Simulation summary

Formula  Space group  Functional  V/N [Å3/atom]
SnCaCs2Br6  P4/mmm, No. 123  PET-OMAD-S (machine-learned potential)  37.2
MgBe3O4  Cm  GGA-PBE  8.3